First-principles data

## hydrogen-terminated Si(111) surface, reaction GeH3(g) + H* → GeH4(g) (abstraction by a radical) at a surface Si atom, 1.15 nm² cell
r2SCAN+rVV10 results
transition-state interatomic distance of the Ge–H bond made in the reaction: 2.21 angstrom
TS bond length of the Si–H bond that is cleaved: 1.56 angstrom
lower bound on the magnitude of the imaginary frequency at the transition state: 52 cm-1